Task: estimate the HSE06 on r2SCAN geometries result for an O atom (bonded to 1 Ga and 2 Zn; 3.13 Å from the defect) at interstitial H (charge -1; as a hydroxyl; nearest metals Zn at 2.5 Å, Zn at 2.5 Å, Zn at 2.7 Å, Zn at 3.2 Å and Zn at 3.6 Å) in amorphous InGaZnO4 of low density (5.53 g/cm³) (remark: such values missed their lab check; a learned potential made the glass; it may ionize in a larger cell; metals trap two of the electrons, and in HSE06 such forms are almost never as stable as charge +1; includes a lasting rearrangement of the glass).
Answer: quadrupole coupling C_Q of ¹⁷O 5.10 MHz